Simulation summary

## (111)-oriented bixbyite In2O3 with a bare surface, surface In atom (bonded to 5 O, and to Cl of the adsorbate; 0.9 Å below the adsorbate-free surface's top heavy atom; one of 2 alike) beside reacted MoO2Cl2 (split into ClMoO2 (on In and O) and Cl (on In)), surface coverage 0.56 nm⁻²
HSE06 ΔSCF on r²SCAN+rVV10 geometries results
remark: its lab check passed, but had no case like this; its calibration, in a metal, may not carry over; other products may be lower
indium 3d5/2 ionisation energy referred to the adsorbate-free surface's vacuum level after calibration against a single measured line: 449.39 eV

## amorphous InGaZnO4 with 6.9 OH groups/nm²
PBEsol ΔSCF on r²SCAN+rVV10 geometries results
remark: its lab check passed, but had no case like this; one small patch, and a learned potential made the glass; the surface is metastable, as it has a lower form; its calibration, in a metal, may not carry over
EB(In 3d5/2) (interior site ~5 Å deep, E_vac = 0, calibrated to one experimental line): 448.82 eV
EB(Ga 2p3/2) (interior site ~5 Å deep, E_vac = 0, calibrated to one experimental line): 1121.49 eV
EB(Zn 2p3/2) (interior site ~5 Å deep, E_vac = 0, calibrated to one experimental line): 1025.75 eV